otherwise clean Si(001)-(2×1) surface, band of the bend of GeH bonded to three Si (4 modes per cell) at the reacting site before the step H* + H* → H2(g) (at neighbouring atoms of two dimers in one row (Ge-H and Ge-H)), simulation cell of 2.4 nm²
functional: DFT-PBEsol
harmonic wavenumber (intensity-weighted mean): 538 cm-1

a-SiO<sub>2</sub> terminated by OH at an areal density of 4.1 nm⁻², band of the O-H stretch of OH bonded to Si (2 modes per cell) at the reacting site after the step O-H* + O-HfCl3* → (O)2HfCl2* + HCl (earlier: HfCl4 binds at O-H and loses Cl as HCl), simulation cell of 1.5 nm²
functional: rev-vdW-DF2
remark: such values missed their lab check in r2SCAN+rVV10; one small patch, and a learned potential made the glass; the product may have lower forms
harmonic wavenumber (intensity-weighted mean): 3698 cm-1